{"formula": "Y6GaBCPb", "sg": "P4mm", "xc": "TPSS", "remark": "doubtful: it includes the strain energy of another functional's geometry", "energy of mixing from Y6GaB2Pb and Y6GaC2Pb in the P4/mmm structure [meV/atom]": -3.962}